{"formula": "CrB-type CaSi", "sg": "Cmcm", "case": "(100) surface, 6.7 Å film", "xc": "LDA", "density of states N(E) averaged over approximately E_F ± 0.2 eV [states/eV per atom]": 0.767}
{"formula": "TaGe2", "sg": "P6222", "case": "(0001) surface, 11.2 Å film", "xc": "PBE", "density of states N(E) averaged over approximately E_F ± 0.2 eV [states/eV per atom]": 0.711}
{"formula": "LaAl₄", "sg": "I4/mmm", "xc": "PBEsol", "density of states N(E) averaged over approximately E_F ± 0.2 eV [states/eV per atom]": 0.507}
{"formula": "Nb₂C", "sg": "P3̄m1", "case": "(101̄0)-oriented surface, 5.4 Å slab", "xc": "PBE", "density of states N(E) averaged over approximately E_F ± 0.2 eV [states/eV per atom]": 1.036}
{"formula": "RuPd2NiGe2", "sg": "P-4m2", "case": "(001) surface, 6.5 Å film", "xc": "PBEsol", "density of states N(E) averaged over approximately E_F ± 0.2 eV [states/eV per atom]": 1.205}
{"formula": "ScNbSi4", "sg": "Amm2", "xc": "LDA", "remark": "doubtful", "density of states N(E) averaged over approximately E_F ± 0.2 eV [states/eV per atom]": 0.211}
{"formula": "hcp Co", "case": "(101̄0)-oriented surface, 6.5 Å slab", "xc": "PBEsol", "density of states N(E) averaged over approximately E_F ± 0.2 eV [states/eV per atom]": 0.994, "spin polarisation in the vicinity of the Fermi level [%]": -69.61, "largest local spin magnetic moment μ_spin [Bohr magnetons]": 1.800}
{"formula": "AgCuAl₃", "sg": "P3m1", "case": "(112̄0)-oriented surface, 4.2 Å slab", "xc": "PBEsol", "density of states N(E) averaged over approximately E_F ± 0.2 eV [states/eV per atom]": 0.372}
{"formula": "CoPd", "sg": "P-6m2", "case": "(11-20) surface, 6.6 Å film", "xc": "PBEsol", "density of states N(E) averaged over approximately E_F ± 0.2 eV [states/eV per atom]": 1.323, "spin polarisation in the vicinity of the Fermi level [%]": -73.17, "largest local spin magnetic moment μ_spin [Bohr magnetons]": 1.989}
{"formula": "Pd₃CuSn₄", "sg": "P3̄m1", "case": "(101̄0)-oriented surface, 10.7 Å slab", "xc": "PBEsol", "density of states N(E) averaged over approximately E_F ± 0.2 eV [states/eV per atom]": 0.410}
{"formula": "Al", "sg": "Fm-3m", "case": "(111) surface, 14.0 Å film", "xc": "PBEsol", "density of states N(E) averaged over approximately E_F ± 0.2 eV [states/eV per atom]": 0.467}
{"formula": "MoGeSi", "sg": "I4mm", "case": "(100)-oriented surface, 4.9 Å slab", "xc": "optB88-vdW", "density of states N(E) averaged over approximately E_F ± 0.2 eV [states/eV per atom]": 0.554}
{"formula": "FeRh", "case": "(110) film, around 11 angstroms thick, outermost iron swapped out for magnesium", "xc": "PBE", "remark": "doubtful", "density of states N(E) averaged over approximately E_F ± 0.2 eV [states/eV per atom]": 0.639}
{"formula": "Hf6C5", "sg": "C2/m", "case": "(110) surface, 9.4 Å film", "xc": "PBE", "density of states N(E) averaged over approximately E_F ± 0.2 eV [states/eV per atom]": 0.440}
{"formula": "MnFePtNi", "sg": "R3m", "case": "(112̄0)-oriented surface, 5.3 Å slab", "xc": "PBEsol", "remark": "not the ground state", "density of states N(E) averaged over approximately E_F ± 0.2 eV [states/eV per atom]": 1.198, "spin polarisation in the vicinity of the Fermi level [%]": -20.94, "largest local spin magnetic moment μ_spin [Bohr magnetons]": 3.822}
{"formula": "ScAl₂P₃", "sg": "P6̄m2", "case": "(112̄0)-oriented surface, 5.4 Å slab", "xc": "PBEsol", "density of states N(E) averaged over approximately E_F ± 0.2 eV [states/eV per atom]": 0.361}
{"formula": "HfZrCN", "sg": "R3m", "xc": "r2SCAN", "density of states N(E) averaged over approximately E_F ± 0.2 eV [states/eV per atom]": 0.235, "Fermi velocity averaged over the Fermi surface [10⁵ m/s]": 8.800}
{"formula": "AuCuBi", "sg": "P4/nmm", "case": "(100) surface, 8.4 Å film", "xc": "PBEsol", "density of states N(E) averaged over approximately E_F ± 0.2 eV [states/eV per atom]": 0.363}
{"formula": "ordered Hf₀.₅Zr₀.₂₅Ti₀.₂₅N", "sg": "C2/m", "case": "(010)-oriented surface, 6.3 Å slab", "xc": "PBEsol", "density of states N(E) averaged over approximately E_F ± 0.2 eV [states/eV per atom]": 0.468}
{"formula": "RbAu4In2", "sg": "I4/mcm", "case": "(101) surface, 12.1 Å film", "xc": "r2SCAN+SOC", "remark": "doubtful", "density of states N(E) averaged over approximately E_F ± 0.2 eV [states/eV per atom]": 0.304}
{"formula": "NbWMo", "sg": "Fmm2", "case": "(010)-oriented surface, 11.2 Å slab", "xc": "LDA", "density of states N(E) averaged over approximately E_F ± 0.2 eV [states/eV per atom]": 0.753}
{"formula": "rutile RuO₂", "xc": "PBE", "density of states N(E) averaged over approximately E_F ± 0.2 eV [states/eV per atom]": 0.584}
{"formula": "L12 Zr₃Al", "case": "(111)-oriented surface, 10.1 Å slab", "xc": "PBEsol", "density of states N(E) averaged over approximately E_F ± 0.2 eV [states/eV per atom]": 1.492}
{"formula": "rutile VO₂", "sg": "P4₂/mnm", "case": "(100)-oriented surface, 9.1 Å slab", "xc": "PBE+U", "remark": "doubtful", "density of states N(E) averaged over approximately E_F ± 0.2 eV [states/eV per atom]": 0.621}
{"formula": "CoAl", "sg": "R3̄m", "case": "(101̄0)-oriented surface, 6.3 Å slab", "xc": "PBE", "density of states N(E) averaged over approximately E_F ± 0.2 eV [states/eV per atom]": 0.975, "spin polarisation in the vicinity of the Fermi level [%]": -37.66}
{"formula": "Li₂AgIn", "sg": "F4̄3m", "xc": "r2SCAN", "density of states N(E) averaged over approximately E_F ± 0.2 eV [states/eV per atom]": 0.304, "Fermi velocity averaged over the Fermi surface [10⁵ m/s]": 10.90}
{"formula": "hexagonal NiSe", "sg": "P63/mmc", "case": "(10-10) surface, 9.4 Å film", "xc": "LDA", "density of states N(E) averaged over approximately E_F ± 0.2 eV [states/eV per atom]": 0.612}
{"formula": "Si₂CGe", "sg": "R3m", "xc": "PBE+D3(BJ)", "density of states N(E) averaged over approximately E_F ± 0.2 eV [states/eV per atom]": 0.181}
{"formula": "gamma-TiCu", "sg": "P4/nmm", "case": "(100) surface, 6.2 Å film", "xc": "PBEsol", "density of states N(E) averaged over approximately E_F ± 0.2 eV [states/eV per atom]": 1.107}
{"formula": "HfTiNbN₃", "sg": "I4mm", "xc": "PBEsol", "density of states N(E) averaged over approximately E_F ± 0.2 eV [states/eV per atom]": 0.368}
{"formula": "hexagonal FeTe", "sg": "P63/mmc", "xc": "LDA", "density of states N(E) averaged over approximately E_F ± 0.2 eV [states/eV per atom]": 1.098, "spin polarisation in the vicinity of the Fermi level [%]": -40.63, "largest local spin magnetic moment μ_spin [Bohr magnetons]": 2.002, "experiment": "FeTe (P4/nmm): ordered moment 2 μB (for Fe)"}
{"formula": "Fe₃C₂", "sg": "I4/mmm", "xc": "PBEsol", "density of states N(E) averaged over approximately E_F ± 0.2 eV [states/eV per atom]": 0.965, "spin polarisation in the vicinity of the Fermi level [%]": -46.55, "largest local spin magnetic moment μ_spin [Bohr magnetons]": 2.082}